Calculated properties

We ran PBEsol on HSE06 geometries on the complex formed by a substitutional nitrogen impurity at the oxygen site and an oxygen-site vacancy (N_O–V_O) in zinc monoxide (ZnO) (charge 0, spin 1/2, about Cs symmetry, nucleus: Zn with 3 O at 1.93 to 1.98 Å, 3.37 Å from the atom with the most spin) (remark: this charge is never the stable one; the isotropic part lacks core polarization) and found that its ⁶⁷Zn Fermi contact parameter a is 53.3 MHz and its axial component (A∥ − A_iso)/2 of the ⁶⁷Zn hyperfine tensor is 3.86 MHz.